1. Mg₃Zn₃Se₄Te₂ (P3m1): PBEsol minimum optical phonon frequency ω_min at the Γ point (imaginary modes negative) 22.34 cm^-1
2. KNbO3 (R-3): r²SCAN minimum optical phonon frequency ω_min at the Γ point (imaginary modes negative) 116.8 cm^-1, average κ_L at 300 K 4.028 W m⁻¹ K⁻¹, in-plane (⊥ c) lattice thermal conductivity at 300 K 4.923 W m⁻¹ K⁻¹, c-axis phonon thermal conductivity κ_ph at T = 300 K 2.237 W m⁻¹ K⁻¹, average κ_L at 300 K (isotopically pure) 4.035 W m⁻¹ K⁻¹; vs experiment: KNbO3 (orthorhombic, Amm2): thermal conductivity 4 W/(m K)
3. ordered AlAs₀.₂₅Sb₀.₇₅ (I4̄2m): PET-OMAD-S (machine-learned potential) minimum optical phonon frequency ω_min at the Γ point (imaginary modes negative) 70.44 cm^-1
4. Co2C (Pnnm), -2.25% biaxial strain in the (001) plane: HSE06 minimum optical phonon frequency ω_min at the Γ point (imaginary modes negative) 158.3 cm^-1
5. Zr₆WPt (I4/mmm), at 4.5 GPa: PBEsol minimum optical phonon frequency ω_min at the Γ point (imaginary modes negative) 104.3 cm^-1
6. Zr₃InN (Pm3̄m): PBEsol minimum optical phonon frequency ω_min at the Γ point (imaginary modes negative) 137.9 cm^-1
7. InGaAl₃P₅ (Imm2): MACE-MPA-0+D3(BJ) (machine-learned potential) minimum optical phonon frequency ω_min at the Γ point (imaginary modes negative) 64.33 cm^-1
8. Ni₅BiTe₂ (I4/mmm): r²SCAN+rVV10 minimum optical phonon frequency ω_min at the Γ point (imaginary modes negative) 59.79 cm^-1
9. Mg₄PdCu (I422): BLYP minimum optical phonon frequency ω_min at the Γ point (imaginary modes negative) 119.8 cm^-1
10. NbAg₄ (I4/m): MACE-MPA-0 (machine-learned potential) minimum optical phonon frequency ω_min at the Γ point (imaginary modes negative) 102.8 cm^-1
11. CsRbK₂MgAs₂ (R3m): PBEsol minimum optical phonon frequency ω_min at the Γ point (imaginary modes negative) 30.73 cm^-1
12. zinc-blende ZnSe (F-43m), +2.25% uniaxial strain along [110], other dimensions held: LDA+U minimum optical phonon frequency ω_min at the Γ point (imaginary modes negative) 209.4 cm^-1, average electronic part of the relative permittivity 7.025, n_avg (long-wavelength limit, mean over directions) 2.651; vs experiment: unstrained ZnSe (cubic, F-43m): electronic permittivity 5.9, refractive index 2.6 (single crystal, at 633 nm)
13. Hf2GaC (R-3m), -0.75% uniaxial strain along [11-20]: SevenNet-l3i5 (machine-learned potential) minimum optical phonon frequency ω_min at the Γ point (imaginary modes negative) 102.5 cm^-1
14. MnAu₂ (I4/mmm): PBEsol minimum optical phonon frequency ω_min at the Γ point (imaginary modes negative) 114.6 cm^-1
15. FeGaSi (F4̄3m): r²SCAN (remark: doubtful: a missing or small moment may come from starting with too little spin, or none) minimum optical phonon frequency ω_min at the Γ point (imaginary modes negative) 227.7 cm^-1
16. GaGe₂Sb (I4̄2d): r²SCAN minimum optical phonon frequency ω_min at the Γ point (imaginary modes negative) 64.73 cm^-1, average κ_L at 300 K 21.11 W m⁻¹ K⁻¹, in-plane (⊥ c) lattice thermal conductivity at 300 K 21.14 W m⁻¹ K⁻¹, c-axis phonon thermal conductivity κ_ph at T = 300 K 21.05 W m⁻¹ K⁻¹, average κ_L at 300 K (isotopically pure) 22.02 W m⁻¹ K⁻¹
17. Cd₄HgSTe₄ (R3m): r²SCAN minimum optical phonon frequency ω_min at the Γ point (imaginary modes negative) 17.57 cm^-1
18. Ge₃SSeTe (Cm): PET-OMat-S (machine-learned potential) minimum optical phonon frequency ω_min at the Γ point (imaginary modes negative) 62.54 cm^-1, average κ_L at 300 K 1.437 W m⁻¹ K⁻¹, average κ_L at 300 K (isotopically pure) 1.451 W m⁻¹ K⁻¹
19. AuNiO₂ (P6₃/mmc), on the lattice of AuRhO2: r²SCAN minimum optical phonon frequency ω_min at the Γ point (imaginary modes negative) 51.19 cm^-1
20. SnGe₇Si₄ (P1), +1.6% biaxial strain in the (001) plane: MACE-MPA-0 (machine-learned potential) minimum optical phonon frequency ω_min at the Γ point (imaginary modes negative) 71.82 cm^-1
21. Sc₃In₂Al₂N₇ (R3̄m), +2% biaxial strain in the (0001) plane: r²SCAN minimum optical phonon frequency ω_min at the Γ point (imaginary modes negative) 73.46 cm^-1
22. Ga₄Al₃Sb₇ (R3m): r²SCAN minimum optical phonon frequency ω_min at the Γ point (imaginary modes negative) 28.63 cm^-1, average κ_L at 300 K 32.14 W m⁻¹ K⁻¹, in-plane (⊥ c) lattice thermal conductivity at 300 K 36.10 W m⁻¹ K⁻¹, c-axis phonon thermal conductivity κ_ph at T = 300 K 24.21 W m⁻¹ K⁻¹, average κ_L at 300 K (isotopically pure) 32.83 W m⁻¹ K⁻¹
23. MnCo (Pmma), at 8 GPa: SOGGA minimum optical phonon frequency ω_min at the Γ point (imaginary modes negative) 169.0 cm^-1
24. BaMnAs (P4/nmm): HSE06 (remark: doubtful: it relaxed to a cell whose proportions differ from the given one's by over 8%) minimum optical phonon frequency ω_min at the Γ point (imaginary modes negative) 55.97 cm^-1
25. Hf₄PdHg (P4/mmm): r²SCAN minimum optical phonon frequency ω_min at the Γ point (imaginary modes negative) 55.08 cm^-1
26. RbCl₂F (P4/mmm), +1% uniaxial strain along [100]: HSE06 minimum optical phonon frequency ω_min at the Γ point (imaginary modes negative) 57.73 cm^-1
27. GeSiC (Imm2), +3% uniaxial strain along [100], other dimensions held: PBEsol minimum optical phonon frequency ω_min at the Γ point (imaginary modes negative) 121.8 cm^-1
28. BeHg₄Te₅ (I4̄): HSE06 minimum optical phonon frequency ω_min at the Γ point (imaginary modes negative) 28.47 cm^-1
29. HfAg₂In (P2/m): HSE06 minimum optical phonon frequency ω_min at the Γ point (imaginary modes negative) 29.62 cm^-1
30. ordered Si₀.₇₅Ge₀.₂₅ (C2/m): GFN1-xTB (tight binding) minimum optical phonon frequency ω_min at the Γ point (imaginary modes negative) 72.68 cm^-1
31. ZrV₂C₂ (Immm), on the lattice of TiV2C2: HSE06 minimum optical phonon frequency ω_min at the Γ point (imaginary modes negative) 197.7 cm^-1
32. Mg₃SnSe₄ (I4̄2m): PBEsol minimum optical phonon frequency ω_min at the Γ point (imaginary modes negative) 45.06 cm^-1, average electronic part of the relative permittivity 6.325, n_avg (long-wavelength limit, mean over directions) 2.515, signed birefringence (n_ε − n_ω) -0.098